First-principles data

formula	case	method	remark	center-to-ligand d_min(Si–F) [angstrom]	maximum centre-to-ligand Si–F distance [angstrom]	center-to-ligand d_min(Si–N) [angstrom]	maximum centre-to-ligand Si–N distance [angstrom]	smallest angle subtended at silicon by two bonded fluorine atoms [degrees]	maximum F–Si–F valence angle [degrees]
gaseous SiF3(iPr-amd)⁻	doublet, anion of: (N,N'-diisopropylacetamidinato)trifluorosilane	ωB97X-D3(BJ)	the ion is at best metastable	1.646	1.679	1.776	1.845	92	107